First-principles data

ωB97M-V//r2SCAN+rVV10 gives NH2 adsorbed on aminated monoclinic HfO2(001), with 3.8 bridging NH2 and 3.8 bridging OH per nm² (molecular adsorption, coverage 0.95 nm⁻²) (remark: not checked against measurements; the surface is metastable, as it has a lower form) an electronic adsorption energy ΔE_ads, exothermic negative of -0.85 eV.
PBEsol gives the band of the scissor of CH2 bonded to C and S (one mode per cell) at the reacting site after the step EtSH → SEt* + H* (EtSH dissociates at a bond to H) on pristine Co(0001) (simulation cell of 0.8 nm²) (remark: not checked against measurements; the product may have lower forms) an infrared intensity I⊥ (per cell, field perpendicular to the surface plane) of 0.1 km/mol.
r2SCAN+rVV10 on rescaled r2SCAN geometries predicts that interstitial P in TiSi2 (Fddd) (most stable site, P taken from P2 gas) (remark: not checked against measurements; a lower, broken-up form of the interstitial isn't counted) has a solution energy without ZPE correction of 1.09 eV and a solution energy with zero-point vibrational energy (ZPVE) evaluated at the r2SCAN level of 1.12 eV.
HSE06 predicts that an Au_{Hf} center in ordered Hf0.5Zr0.5O2 (#7) (alloy with ordered site occupancies, energetically preferred defect structure taken separately for each charge) (remark: the supercell may bias an open shell's anisotropy; not checked against measurements) has a Fermi level above EV at which the stable charge state changes between +1 and 0, for a hydrostatic volume change of -1.5% of 1.302 eV, a Fermi level above EV at which the stable charge state changes between +1 and 0, for a hydrostatic volume change of +1.5% of 1.387 eV, a (+1/0) charge transition level above the VBM at -2% biaxial strain in the (001) plane of 1.194 eV, a (+1/0) charge transition level above the VBM at +2% biaxial strain in the (001) plane of 1.558 eV, a CTL (+1/0) referenced to the valence band edge at -1% strain, uniaxial loading along [100] of 1.272 eV and a CTL (+1/0) referenced to the valence band edge at +1% strain, uniaxial loading along [100] of 1.412 eV.
r2SCAN with HSE06 band edges gives a P_{O} center in tetragonal BaTiO3 (#99) (substitutional site 1b, coordination number 2 with Ti ligands, mean bond length at the site 2.05 Å) (remark: the perfect host is probably unstable at 0 K; a further charge may be stable; this method missed its lab check) a maximum stable charge state of 5 e and a lowest value of q among the stable charge states of -1 e.
HSE06 predicts that Cr interstitial migration in wurtzite AlN (path: the lowest for long-range travel within one plane, charge +3) (remark: a rival form or path lies close; the supercell may bias an open shell's anisotropy; not checked against measurements) has a slope of migration energy vs. tensile biaxial strain in the (001) plane of -39 meV/%, a lower limit over orientations of the slope of hopping barrier versus tensile strain, uniaxial loading along [100] of -95 meV/% and a (∂Em/∂ε)_max over orientations, uniaxial stress along [100], tension positive of 30 meV/%.
PBE0-D3(BJ)//ωB97X-D3(BJ) predicts that the gas-phase dissociative ionization e⁻ + P(iPr)Cl2 → PCl2 + iPr⁺ + 2 e⁻ (remark: not checked against measurements) has a minimum energy thermochemically required for the reaction at 0 K of 10.04 eV.
ωB97M-V//ωB97X-D3(BJ) gives the formation of the CO⁺/Ni(C2H4)(CO)⁻ ion pair in electron collisions with free Ni(C2H4)(CO)2 molecules (remark: not checked against measurements; the double hybrid and the other functionals disagree) a minimum energy thermochemically required for the reaction at 0 K of 15.34 eV.